With r2SCAN+rVV10, we obtain for monoclinic BaCa2Cl8Pb (P2/m, monoclinic) an electron effective mass for density of states calculations of 5.4 mₑ, a conduction band effective density of states N_c at room temperature of 3.1e+20 cm^-3, an E_CB2 − E_CB1 of 0.00 eV, a hole mass of 1.6 mₑ, a hole density-of-states effective mass of 1.8 mₑ and an effective density of states in the valence band at room temperature of 6e+19 cm^-3.
With r2SCAN+rVV10, we obtain for Tl3Ho2ScSe6 (C2/m) an electron effective mass for density of states calculations of 4.2 mₑ, a conduction band effective density of states N_c at room temperature of 2.2e+20 cm^-3, an E_CB2 − E_CB1 of 0.01 eV, a hole mass of 0.28 mₑ, a hole density-of-states effective mass of 0.31 mₑ and an effective density of states in the valence band at room temperature of 4.4e+18 cm^-3.
Calculations on Pb2RuO5 (I4mm) with r2SCAN+rVV10 yield an electron effective mass for density of states calculations of 8.4 mₑ, a conduction band effective density of states N_c at room temperature of 6.1e+20 cm^-3, an E_CB2 − E_CB1 of 0.00 eV, a hole mass of 4.0 mₑ, a hole density-of-states effective mass of 3.6 mₑ and an effective density of states in the valence band at room temperature of 1.7e+20 cm^-3.
With r2SCAN, we obtain for hexagonal Ba5O13P3 (P6_3/m, hexagonal) an electron effective mass for density of states calculations of 11 mₑ, a conduction band effective density of states N_c at room temperature of 8.9e+20 cm^-3, an E(next same-spin CB) − E(lowest CB) of 4.26 eV, a hole mass of 12 mₑ, a hole density-of-states effective mass of 13 mₑ and an effective density of states in the valence band at room temperature of 1.1e+21 cm^-3.
With r2SCAN, we obtain for cubic F6Fr2RbSc (Fm-3m, cubic) an electron effective mass for density of states calculations of 0.42 mₑ, a conduction band effective density of states N_c at room temperature of 6.7e+18 cm^-3, an E_CB2 − E_CB1 of 0.62 eV, a hole mass of 34 mₑ and a ΔE(VB1–VB2) of 0.00 eV.
With r2SCAN+rVV10, we obtain for trigonal Ba3STe2 (P-3m1, trigonal) an electron effective mass for density of states calculations of 1.0 mₑ, a conduction band effective density of states N_c at room temperature of 2.6e+19 cm^-3, an E_CB2 − E_CB1 of 1.26 eV, a hole mass of 0.78 mₑ, a hole density-of-states effective mass of 1.3 mₑ and an effective density of states in the valence band at room temperature of 3.8e+19 cm^-3.
Calculations on orthorhombic CsKSe (Pnma, orthorhombic) with r2SCAN+rVV10 yield an electron effective mass for density of states calculations of 0.29 mₑ, a conduction band effective density of states N_c at room temperature of 3.8e+18 cm^-3, an E_CB2 − E_CB1 of 0.53 eV, a hole mass of 4.7 mₑ, a hole density-of-states effective mass of 6.2 mₑ and an effective density of states in the valence band at room temperature of 3.9e+20 cm^-3.
Calculations on rhombohedral BaO2Sr (R-3m, rhombohedral) with r2SCAN yield an electron effective mass for density of states calculations of 1.2 mₑ, a conduction band effective density of states N_c at room temperature of 3.4e+19 cm^-3, an E_CB2 − E_CB1 of 3.23 eV, a hole mass of 1.9 mₑ, a hole density-of-states effective mass of 6.7 mₑ and an effective density of states in the valence band at room temperature of 4.3e+20 cm^-3.
With r2SCAN, we obtain for monoclinic LaO4PrRb2 (P2/m, monoclinic) an electron effective mass for density of states calculations of 0.94 mₑ, a conduction band effective density of states N_c at room temperature of 2.3e+19 cm^-3, an E_CB2 − E_CB1 of 0.05 eV, a hole mass of 1.7 mₑ, a hole density-of-states effective mass of 1.8 mₑ and an effective density of states in the valence band at room temperature of 6.2e+19 cm^-3.
With r2SCAN+rVV10, we obtain for trigonal Cs2DyLuS4 (P-3m1, trigonal) an electron effective mass for density of states calculations of 1.1 mₑ, a conduction band effective density of states N_c at room temperature of 3e+19 cm^-3, an E_CB2 − E_CB1 of 0.38 eV, a hole mass of 1.1 mₑ, a hole density-of-states effective mass of 2.6 mₑ and an effective density of states in the valence band at room temperature of 1e+20 cm^-3.
Calculations on triclinic C8H24Cu5N34 (P-1, triclinic) with r2SCAN+rVV10 yield an electron effective mass for density of states calculations of 11 mₑ, a conduction band effective density of states N_c at room temperature of 9.2e+20 cm^-3, an E(next same-spin CB) − E(lowest CB) of 0.07 eV, a hole density-of-states effective mass of 11 mₑ, an effective density of states in the valence band at room temperature of 8.6e+20 cm^-3 and a separation of the two highest valence bands in the VBM spin channel of 0.13 eV.
With r2SCAN+U, we obtain for monoclinic BaCrF6 (C2/m, monoclinic) an electron effective mass for density of states calculations of 10 mₑ, a conduction band effective density of states N_c at room temperature of 8.3e+20 cm^-3, an E(next same-spin CB) − E(lowest CB) of 2.50 eV, an exchange splitting between the conduction band minima of the two spin channels of 1.50 eV, a hole mass of 6.8 mₑ and a hole density-of-states effective mass of 4.4 mₑ.
With r2SCAN, we obtain for trigonal CuSe2Y (P3m1, trigonal) an electron effective mass for density of states calculations of 2.2 mₑ, a conduction band effective density of states N_c at room temperature of 8.2e+19 cm^-3, an E_CB2 − E_CB1 of 1.91 eV, a hole mass of 0.58 mₑ, a hole density-of-states effective mass of 1.0 mₑ and an effective density of states in the valence band at room temperature of 2.6e+19 cm^-3.
With r2SCAN+U, we obtain for monoclinic KO4Rb2U (C2/m, monoclinic) an electron effective mass for density of states calculations of 20 mₑ, a conduction band effective density of states N_c at room temperature of 2.3e+21 cm^-3, an E(next same-spin CB) − E(lowest CB) of 0.11 eV, a hole density-of-states effective mass of 33 mₑ, an effective density of states in the valence band at room temperature of 4.7e+21 cm^-3 and a separation of the two highest valence bands in the VBM spin channel of 1.14 eV.
Calculations on monoclinic Ba2O4Si (P2_1/m, monoclinic) with r2SCAN yield an electron effective mass for density of states calculations of 0.48 mₑ, a conduction band effective density of states N_c at room temperature of 8.4e+18 cm^-3, an E_CB2 − E_CB1 of 0.36 eV, a hole mass of 9.8 mₑ, a hole density-of-states effective mass of 16 mₑ and an effective density of states in the valence band at room temperature of 1.7e+21 cm^-3.
Calculations on Sr3GeO5 (P4/ncc) with r2SCAN yield an electron effective mass for density of states calculations of 0.41 mₑ, a conduction band effective density of states N_c at room temperature of 6.6e+18 cm^-3, an E_CB2 − E_CB1 of 1.20 eV, a hole mass of 2.6 mₑ, a hole density-of-states effective mass of 14 mₑ and an effective density of states in the valence band at room temperature of 1.3e+21 cm^-3.
With r2SCAN, we obtain for rhombohedral AtKO3 (R3m, rhombohedral) an electron effective mass for density of states calculations of 0.60 mₑ, a conduction band effective density of states N_c at room temperature of 1.2e+19 cm^-3, an E_CB2 − E_CB1 of 0.00 eV, a hole mass of 0.33 mₑ, a hole density-of-states effective mass of 0.32 mₑ and an effective density of states in the valence band at room temperature of 4.5e+18 cm^-3.
With r2SCAN+U, we obtain for rhombohedral Fe4MgNiO8 (R3m, rhombohedral) an electron effective mass for density of states calculations of 3.0 mₑ, a conduction band effective density of states N_c at room temperature of 1.3e+20 cm^-3, an E(next same-spin CB) − E(lowest CB) of 0.00 eV, an exchange splitting between the conduction band minima of the two spin channels of 0.45 eV, a hole mass of 3.3 mₑ and a hole density-of-states effective mass of 2.8 mₑ.
With r2SCAN+U+rVV10, we obtain for Tl3Cr2Cl9 (P63/mmc) an electron effective mass for density of states calculations of 6.3 mₑ, a conduction band effective density of states N_c at room temperature of 3.9e+20 cm^-3, an E(next same-spin CB) − E(lowest CB) of 0.00 eV, a hole mass of 6.7 mₑ, a hole density-of-states effective mass of 7.8 mₑ and an effective density of states in the valence band at room temperature of 5.5e+20 cm^-3.
With r2SCAN+U, we obtain for monoclinic ClFe2O4P (C2/c, monoclinic) an electron effective mass for density of states calculations of 10 mₑ, a conduction band effective density of states N_c at room temperature of 8.2e+20 cm^-3, an E(next same-spin CB) − E(lowest CB) of 0.12 eV, an exchange splitting between the conduction band minima of the two spin channels of 0.08 eV, a hole mass of 35 mₑ and a hole density-of-states effective mass of 9.4 mₑ.
With r2SCAN, we obtain for triclinic CsO8PtS2 (P-1, triclinic) an electron effective mass for density of states calculations of 10 mₑ, a conduction band effective density of states N_c at room temperature of 8.4e+20 cm^-3, an E(next same-spin CB) − E(lowest CB) of 2.86 eV, a hole mass of 5.5 mₑ, a hole density-of-states effective mass of 6.5 mₑ and an effective density of states in the valence band at room temperature of 4.1e+20 cm^-3.
With r2SCAN, we obtain for monoclinic O8P2PbRu (C2/m, monoclinic) an electron effective mass for density of states calculations of 8.6 mₑ, a conduction band effective density of states N_c at room temperature of 6.3e+20 cm^-3, an E(next same-spin CB) − E(lowest CB) of 0.06 eV, a hole mass of 2.8 mₑ, a hole density-of-states effective mass of 5.2 mₑ and an effective density of states in the valence band at room temperature of 3e+20 cm^-3.
With r2SCAN+rVV10, we obtain for AgZnCl3 (C2/c) an electron effective mass for density of states calculations of 0.34 mₑ, a conduction band effective density of states N_c at room temperature of 5.1e+18 cm^-3, an E_CB2 − E_CB1 of 1.76 eV, a hole mass of 6.6 mₑ, a hole density-of-states effective mass of 9.9 mₑ and an effective density of states in the valence band at room temperature of 7.9e+20 cm^-3.
With r2SCAN, we obtain for delafossite CuO2Y (R-3m, rhombohedral) an electron effective mass for density of states calculations of 1.6 mₑ, a conduction band effective density of states N_c at room temperature of 5.3e+19 cm^-3, an E_CB2 − E_CB1 of 1.64 eV, a hole mass of 3.2 mₑ, a hole density-of-states effective mass of 13 mₑ and an effective density of states in the valence band at room temperature of 1.2e+21 cm^-3.